Calculated properties

| crystal | space group | case | method | remark | result |
|---|---|---|---|---|---|
| hexagonal Ti5Ge3 | P6_3/mcm, hexagonal | Cu dopant on a Ti site (15-fold site), sublattice concentration 1/20 | HSE03 | - | density of states within about 0.4 eV of the Fermi level 0.484 states/eV per atom |
| Sn4AsTe2S | P2/m | neutral Sn interstitial, 32-atom cell | r2SCAN+rVV10 | - | density of states within about 0.4 eV of the Fermi level 0.246 states/eV per atom |
| tetragonal ordered HfSi0.5Ge0.5 | P4/mmm, tetragonal | - | LDA | - | density of states within about 0.4 eV of the Fermi level 0.274 states/eV per atom; shear modulus (Hill average) 50.86 GPa; Young's modulus (Hill average) 135.6 GPa; Poisson's ratio (Hill average) 0.334; longitudinal speed of sound in a polycrystal 4.453 km/s; transverse speed of sound in a polycrystal 2.225 km/s |
| trigonal RuRh7Pt4 | P-3m1, trigonal | Al dopant on a Pt site (site 1 of 2), 6.25% Al substitution | PBEsol | - | density of states within about 0.4 eV of the Fermi level 1.340 states/eV per atom |
| Y6C2PS3 | C2/m | Si substituting for C, 1 in 6 | r2SCAN+rVV10 | - | density of states within about 0.4 eV of the Fermi level 0.163 states/eV per atom |
| trigonal IrSn | P-3m1, trigonal | Ge dopant on a Sn site, sublattice concentration 1/18 | r²SCAN | - | density of states within about 0.4 eV of the Fermi level 0.375 states/eV per atom |
| orthorhombic Ca2IrPt3Al4 | C222, orthorhombic | Sn dopant on an Al site (site 1 of 3), sublattice concentration 1/12 | PBEsol | - | density of states within about 0.4 eV of the Fermi level 0.420 states/eV per atom |
| tetragonal SrMgAl3 | I-4m2, tetragonal | neutral Mg-on-Al antisite (4-fold site), supercell of 45 atoms | r2SCAN-L | - | density of states within about 0.4 eV of the Fermi level 0.306 states/eV per atom |
| Sc2CuSi3 | Fmmm | Y substituting for Sc (next to 2 Cu and 10 Si), 1 in 12 | r²SCAN | - | density of states within about 0.4 eV of the Fermi level 0.326 states/eV per atom |
| tetragonal RuRh2Al3 | P4/mmm, tetragonal | - | r²SCAN | - | density of states within about 0.4 eV of the Fermi level 0.276 states/eV per atom |
| Ta2GaC MAX phase | P6_3/mmc, hexagonal | - | BEEF-vdW | - | density of states within about 0.4 eV of the Fermi level 0.360 states/eV per atom |
| monoclinic Fe3Ni | P2/m, monoclinic | Co dopant on a Fe site (8-fold site), 16.7% Co substitution | PBEsol+SOC | - | density of states within about 0.4 eV of the Fermi level 0.966 states/eV per atom; net spin moment of the cell 16.01 μB; largest spin moment on one atom 2.590 μB; largest orbital moment on one atom, in size 0.063 μB |
| tetragonal Y2Ir4CuP3 | P-4m2, tetragonal | - | HISS | - | density of states within about 0.4 eV of the Fermi level 0.203 states/eV per atom |
| ScCr2Pd9 | P4/mmm | neutral Pd-on-Sc antisite, 48-atom cell | mTASK | not the ground state | density of states within about 0.4 eV of the Fermi level 0.970 states/eV per atom; spin polarisation near the Fermi level 42.69 %; largest spin moment on one atom 3.946 μB |
| MgScPd6 | P4/mmm | neutral Pd vacancy (next to 8 Pd and 4 Sc), 32-atom cell | HSE06 | - | density of states within about 0.4 eV of the Fermi level 0.521 states/eV per atom |
| rhombohedral HfNb4MoN6 | R3, rhombohedral | C dopant on a N site (site 1 of 2), 16.7% C substitution | HSE06 | - | density of states within about 0.4 eV of the Fermi level 0.220 states/eV per atom |